DFT results

DFT-PBEsol predicts that ordered In0.25Al0.75Sb (P-43m) (remark: without LO-TO splitting) has a top zone-centre optical mode of 320 cm-1.
PW91 predicts that NiAs-type ScTe (P63/mmc) has an elastic modulus C13 of 58.83 GPa, an elastic modulus C33 of 101.5 GPa, an elastic modulus C44 of 59.41 GPa, a ν_VRH of 0.278, a longitudinal sound speed in the polycrystalline material of 4.393 km s⁻¹ and a shear sound speed (polycrystalline) of 2.436 km s⁻¹.
PW91 gives Al2Hf (I4/mmm) a calculated band gap E_g of 0.00 eV.
DFT-PBEsol gives rocksalt ZrC an electronic density of states near the Fermi level (within about 0.2 eV) of 0.153 states/eV per atom, a Fermi velocity averaged over the Fermi surface of 5.633 10⁵ m/s, an isotropically averaged Drude plasma energy of 3.197 eV and an orientation-averaged ρλ product of 30.91 10⁻¹⁶ Ω m².